DFT results

* Cu2HfTe3 [C2/m], for T = 300 K: r²SCAN cubic forces at classical thermal displacements percent of harmonic 20, four phonon percent of heat carrying phonons scattering 7, tunnelling percent of conductivity 4
* BiZn2SbO6 [R3]: r²SCAN strongest Raman line 105 cm-1, strongest Raman line percent of area 14, strongest Raman line efficiency 180 ×10⁻⁹ per cm per sr, total Raman efficiency 1200 ×10⁻⁹ per cm per sr, mean electronic permittivity 4.59